Calculated properties

Crystal & Space group & Case & Theory & Remark & Result \\
\hline
ZrSiO4 & I41/amd & interstitial Au & r2SCAN with HSE06 band edges & a lower state may be missing; spin-orbit coupling matters here, and is left out; less sure for a partly filled d or f shell; a charge may not be stable; the carriers may be the host's own; an unsure finite-size correction; the host's gap may be too narrow & charge-state transition level (+4/+3) referenced to the VBM 0.14 eV; charge-state transition level (+4/+3) under the CBM 6.31 eV \\
gas-phase dissociative ionization e⁻ + Htriaz → CH3CHNNNHCH(CH3)2⁺ + CH3 + 2 e⁻ & - & parent molecule: 1,3-diisopropyltriazene & CCSD(T)//ωB97X-D3(BJ) & - & E$_{th}$ (thermochemical, 0 K) 9.21 eV \\
the reaction ScCp3* → Sc(cyclo[CCHCHCHCH])Cp2* + H* on Sc/Si-terminated ScSi(010) (axes c < a < b) & - & - & rev-vdW-DF2 & this method missed its lab check; an adsorbate's ring lies on the surface, and has nearly left its metal & activation barrier relative to the adsorbed reactant 0.40 eV \\
ZnSe & F$\bar{4}$3m, No. 216 & in tension along [111], other stresses relaxed & r²SCAN & - & stored elastic energy at 13.6% elongation 115.9 meV atom⁻¹; stored elastic energy at 15% elongation 135.5 meV atom⁻¹; stored elastic energy at 17.5% elongation 167.9 meV atom⁻¹ \\
interstitial O atom near the interface of Al$_2$O$_3$ with Al$_{0.25}$Ga$_{0.75}$N(0001) & - & 0.9 Å into the amorphous Al2O3 from interface 1, the Ga face, (0001), of Al0.25Ga0.75N against Al2O3, bonded to 3 Al at charge +1, bonded to 3 Al at charge -2 & HSE & one site in one model; the glass itself may hold the carrier; the defect moves or rebonds away from this site; its depth differs with its charge; this method missed its lab check & defect transition level (+1/0) above E$_V$ of Al$_{0.25}$Ga$_{0.75}$N 0.73 eV; thermodynamic transition level (+1/0), energy below the conduction band edge of Al$_{0.25}$Ga$_{0.75}$N 2.99 eV; (+1/0) charge transition level above the VBM of amorphous Al$_2$O$_3$ 1.03 eV; energy from the +1/0 transition level up to the amorphous Al$_2$O$_3$ CBM 4.41 eV \\
Co & Fm-3m & Ti-N pair (Ti on Co's site and interstitial N), 108-site supercell & PBEsol on rescaled r2SCAN geometries & not checked against measurements; only an order of magnitude, with no vibrational entropy & log₁₀ K$_{eq}$ for the pairing reaction X + Y ⇌ XY at 100 °C (dilute limit, concentrations normalized per host atom) 2.5; log₁₀ K$_{eq}$ for the pairing reaction X + Y ⇌ XY at 400 °C (dilute limit, concentrations normalized per host atom) 1.9 \\
Fe_1 on Pt(111) & - & - & RPBE & the same calculation in r2SCAN+rVV10 missed its lab check on metal adatoms & energy of adsorption from the free atom (negative for stable adsorption) -3.896 eV \\
initially bare Si(100), with buckled dimers (p(2×2)), after adding 13.5 F per nm² & - & one impact of a neutral 50 eV Ar atom, incident along the normal, on a line that passes 1.99 Å from F 0.9 Å above the top and 1.23 Å from F 0.2 Å below the top, slab at 0 K & r2SCAN molecular dynamics & one trajectory, not a mean & max. Ar depth relative to the highest host atom (positive below, negative above) 3.04 Å; minimum projectile–F separation during the impact 1.62 Å; minimum projectile–Si separation during the impact 1.62 Å; max. recoil energy (target Si atoms) 9.74 eV; max. recoil energy (target F atoms) 10.22 eV \\
ferroelectric orthorhombic HfO$_2$ & - & Sr replacing Hf adjacent to Y replacing Hf (Sr$_\text{Hf}$–Y$_\text{Hf}$), charge 0, spin 1/2, about C1 symmetry, nucleus: Hf with 7 O at 2.02 to 2.25 Å, 4.39 Å from the atom with the most spin & DD-PBE0 on HSE06 geometries & a lower, rearranged state exists; the electron may be partly the host's own; the isotropic part lacks core polarization & isotropic component of the ¹⁷⁷Hf hyperfine tensor 5.00 MHz; ¹⁷⁷Hf dipolar HFC A$_{dip}$ (A∥ = A$_{iso}$ + 2A_dip) 2.58 MHz \\
p(2×2)-O/Ir(111) (0.25 ML, fcc hollow) & - & intact adsorbed AlH3(NMe3), coverage 0.98 per nm² & r2SCAN on r2SCAN+rVV10 geometries & at best metastable, as a reacted form is lower & Φ_(surface+adsorbate) 6.43 eV \\
clean (111) surface of bixbyite Sc$_2$O$_3$ & - & reaction Sc* + WCl6(g) → [1 W in Sc's place, with 3 Cl adsorbed]* + ScCl3(g) at a top Sc atom (originally bonded to 5 O), 1.67 nm² cell & HSE06-D3(BJ)//r2SCAN+rVV10 & not checked against measurements & conversion reaction energy -5.57 eV \\
reaction CH$_3$CH$_2$OH* → CH$_2$CH$_2$OH* + H* on Rh(111) precovered with 1.3 hfac per nm² & - & 1.57 nm² cell, hfac: hexafluoroacetylacetonate & rev-vdW-DF2 & this method missed its lab check on clean surfaces' barriers; the clean surface's cell may differ in width & ΔE$_{TS}$ relative to the clean surface (gas-phase reference for both) -0.43 eV \\